Calculated properties

B4 La2 Rh3 Ru2 [Fmmm, orthorhombic] | r2SCAN | formation enthalpy: -0.70 eV atom⁻¹
Cd1 Hg1 O2 [C2/m, monoclinic] | r2SCANh | calculated lowest direct bandgap: 1.79 eV | density ρ: 8.90 g/cm3 | decomposition energy (negative if stable): -17 meV/atom
Co3 Fe3 Ge2 [Pn-3m, cubic] | r2SCAN | density ρ: 8.86 g/cm3 | decomposition energy (negative if stable): 16 meV/atom | cohesive energy (E_coh): 4.65 eV atom⁻¹ | DOS at EF: 0.30 per eV per atom
Gd3Si5B [P-62m] | PBE | highest magnetic moment on any atom: 6.92 μ_B | saturation magnetic polarisation Js: 0.00 T | magnitude of the spin polarisation P at the Fermi energy: 0.0 % | ferromagnetic stabilization energy relative to the lowest competing magnetic order: -42 meV per magnetic atom
YCuTe2 [P3m1] | r2SCAN+rVV10 | density ρ: 6.10 g/cm3 | decomposition energy (negative if stable): 29 meV/atom | cohesive energy (E_coh): 4.42 eV atom⁻¹
trirutile-type LiMgFeF6 [P42nm, tetragonal] | r2SCAN+U | highest magnetic moment on any atom: 4.11 μ_B | saturation magnetic polarisation Js: 0.00 T | ferromagnetic stabilization energy relative to the lowest competing magnetic order: -1 meV per magnetic atom
Fe1 Li3 N2 [Ibam, orthorhombic], double counting: following, kelvin: 600 | PBEsol+DMFT at 600 K | magnetic-ion share of the DMFT DOS at the gap edge where that share is smaller (0 if gapless or if a wide band sets the gap): 42 %
Li5CuO4 [C2/m] | DD-r2SCANH with spin-orbit coupling | smallest vertical gap relative to the band gap Eg, both from DD-r2SCANH: 0.45 eV